{"formula": "Si–H bond-breaking reaction of Si(OH)F2-H with HF in water", "case": "extra explicit waters: 3, etchant: 1 M, mechanism: associative, path: alternative to the lowest found", "xc": "DLPNO-CCSD(T)/CBS//B3LYP-D4 plus ωB97M-V/SMD solvation", "remark": "this method missed its lab check", "Gibbs energy barrier at 25 °C (largest rise from the reactants or any minimum reached first) [kJ/mol]": 75.7}
{"formula": "Rh", "sg": "Fm-3m", "case": "W on Rh's site next to a vacancy of Rh, in the lowest form on its migration path", "xc": "RPBE", "remark": "a rival form or path lies close; the same calculation in PBEsol missed its lab check", "lowest principal value of the elastic dipole (positive if it expands the crystal) [eV]": -4.7, "middle principal value of the elastic dipole (positive if it expands the crystal) [eV]": -4.7, "highest principal value of the elastic dipole (positive if it expands the crystal) [eV]": -4.5}
{"formula": "the gas-phase reaction GaH2(nPr) → GaH3 + propene", "xc": "PBE0-D3(BJ)", "remark": "not checked against measurements", "reaction enthalpy at 298 K [kJ/mol]": 112.8, "reaction entropy at 298 K and 1 bar [J/(mol K)]": 138}
{"formula": "wurtzite AlN", "sg": "P63mc", "case": "Sc on Al's site next to interstitial H, charge +1, Cs symmetry", "xc": "r2SCAN", "bond length H-N (at the defect) [Å]": 1.028, "distance H···N (to the nearest acceptor that the defect's H faces) [Å]": 2.141, "net spin moment [μB]": 0}
{"formula": "a-InGaZnO4", "case": "O atom (of a hydroxyl; neighbours Ga at 1.95 Å (which has 5 O), Zn at 2.03 Å (5 O), In at 2.26 Å (5 O); H at 1.009 Å; 1.01 Å from the defect) at an O vacancy holding two H (charge +2; as one H on metal and a hydroxyl; the missing O was bonded to 2 In, 1 Ga and 1 Zn; nearest metals Ga at 2.0 Å, In at 2.2 Å, Zn at 2.5 Å, In at 2.5 Å and Zn at 3.2 Å)", "xc": "r2SCAN", "remark": "not checked against measurements; a learned potential made the glass; without the cell's charged background, about 0.2 eV higher per unit of positive charge; with the core hole its sign may differ", "initial-state O 1s binding-energy shift (relative to its element's mean in the defect-free film) [eV]": 0.67, "initial-state O 1s binding-energy shift (relative to the same atom without the defect) [eV]": 1.40}
{"formula": "gaseous Sr(C5Me5)2⁻", "case": "doublet, anion of: bis(pentamethylcyclopentadienyl)strontium", "xc": "ωB97X-D3(BJ)", "remark": "more diffuse functions might bind the anion more", "Hirshfeld charge on the Sr atom [e]": 0.29, "Hirshfeld charge on each pentamethylcyclopentadienyl ligand [e]": -0.64, "Hirshfeld spin population on the Sr atom": 0.58, "Hirshfeld spin population on each pentamethylcyclopentadienyl ligand": 0.20}
{"formula": "gas-phase dissociative electron attachment e⁻ + Si(NEtMe)(OMe)3 → Si(OMe)3⁻ + NEtMe", "xc": "r2SCAN-D4//ωB97X-D3(BJ)", "remark": "not checked against measurements", "thermochemical threshold energy at 0 K [eV]": 2.75}
{"formula": "β-Si3N4 (0001) facet functionalized with NH2 at 6.0/nm² and NH at 6.0/nm²", "case": "C atom (in C9H17N2Zr; bonded to H, 2 C and Zr; one of 5 alike) of the adsorbed product of the step N-H* + ZrCp(NMe2)3 → N-Zr(C5H5)(NMe2)2* + HNMe2, 0.67 nm⁻² coverage", "xc": "HSE06 ΔSCF on r2SCAN+rVV10 geometries", "remark": "not checked against measurements; the product may have lower forms", "core-level C 1s binding-energy shift (relative to C bonded to H, 2 C and Zr in gaseous ZrCp(NMe2)3) [eV]": -0.89}
{"formula": "bare Ru(0001) surface", "case": "surface Ru atom (bonded to H and 9 Ru; level with the adsorbate-free surface's top heavy atom; one of 4 alike) beside reacted SiH3 (split into SiH (on Ru) and 2 × H (on Ru)), 0.99 nm⁻² coverage", "xc": "r2SCAN ΔSCF on r2SCAN+rVV10 geometries", "remark": "its lab check passed, but had no case like this; other products may be lower", "core-level Ru 3d5/2 binding energy (from the Fermi level, calibrated to one measured line) [eV]": 279.67, "core-level Ru 3d5/2 binding-energy shift (relative to the substrate's own line) [eV]": -0.33, "initial-state part of the Ru 3d5/2 shift (relative to the substrate's own line) [eV]": -0.26, "final-state (screening) part of the Ru 3d5/2 shift (relative to the substrate's own line) [eV]": -0.07}
{"formula": "NH3* dissociation to NH2* + H* on NH/Mo(110) with 7.1 NH species/nm²", "case": "lateral cell area: 1.12 nm²", "xc": "harmonic transition-state theory on RPBE//rev-vdW-DF2", "remark": "the layer has a lower arrangement that the search missed; counts from the reactant's rearranged layer; the search may have missed a lower arrangement of the layer; any barrier to entering the layer is left out", "log10 of the reaction probability per collision from the gas (300 °C, if the layer doesn't block it)": -7.3}
{"formula": "amorphous In-Ga-Zn-O (In:Ga:Zn = 4:2:3)", "case": "Ga atom (bonded to 5 O; 3.50 Å from the defect) at an O vacancy holding one H (charge +1; as H on metal; the missing O was bonded to 3 In; nearest metals In at 2.0 Å, In at 2.2 Å, In at 2.2 Å, Ga at 3.0 Å and Zn at 3.1 Å)", "xc": "r2SCAN", "remark": "not checked against measurements; a learned potential made the glass; without the cell's charged background, about 0.2 eV higher per unit of positive charge; with the core hole its sign may differ", "initial-state Ga 1s binding-energy shift (relative to its element's mean in the defect-free film) [eV]": 0.06, "initial-state Ga 1s binding-energy shift (relative to the same atom without the defect) [eV]": 0.04}
{"formula": "O–S pair (neutral atoms, isolated)", "case": "lowest-energy electronic solution found, classical scattering integral over the repulsive part of the pair potential, energy as ECM", "xc": "scalar-relativistic MP2", "remark": "not checked against measurements", "momentum-transfer cross section (at 100 eV) [Å²]": 1.99, "momentum-transfer cross section (at 300 eV) [Å²]": 1.17, "momentum-transfer cross section (at 1000 eV) [Å²]": 0.483, "momentum-transfer cross section (at 3000 eV) [Å²]": 0.192}
{"formula": "amorphous In-Ga-Zn-O (In:Ga:Zn = 1:3:2)", "case": "Ga atom (neighbours O at 1.80, 1.84, 1.85 and 1.88 Å; nearest metal In at 3.01 Å), quenched, defect-free, sample ID 5", "xc": "LAK ΔSCF on r2SCAN geometries", "remark": "not checked against measurements; a learned potential made the glass", "core-level Ga 2p binding-energy shift (relative to its element's mean in the defect-free film) [eV]": 0.06}
{"formula": "H-adatom-decorated Re_Mo in isolated 1L 2H-MoTe2", "xc": "HSE06", "remark": "the same atoms are lower as another defect; such sites, shapes and spins missed their lab check", "net spin moment (charge +2) [μB]": 0.0, "distance from the Re atom to its nearest neighbour, Te (charge +2) [Å]": 2.66, "Bader charge of the Re atom (charge +2) [e]": 0.12, "distance from the H atom to its nearest neighbour, Mo (charge +2) [Å]": 1.74, "height of the H atom above the sheet's outer atomic plane (charge +2) [Å]": 0.03, "Bader charge of the H atom (charge +2) [e]": -0.21}
{"formula": "gas-phase dissociative ionization e⁻ + acac → CH3CCHC(O)CH3⁺ + O + 2 e⁻", "case": "parent molecule: the neutral radical of the acetylacetonato ligand", "xc": "CCSD(T)//ωB97X-D3(BJ)", "remark": "not checked against measurements", "thermochemical threshold energy at 0 K [eV]": 12.91}
{"formula": "CuAu-ordered Ga0.5Al0.5As", "sg": "P-4m2, no. 115", "case": "P incorporated on the Ga sublattice, ordered phase of the alloy", "xc": "DD-RSH-CAM", "zero phonon line (hole capture at charge 0) [eV]": 1.14, "relaxation energy (hole capture at charge 0) [eV]": 1.07, "mean phonon energy (hole capture at charge 0) [meV]": 8, "lower bound on the Huang Rhys factor (hole capture at charge 0)": 139.2, "classical barrier to nonradiative capture (hole capture at charge 0) [eV]": 0.00}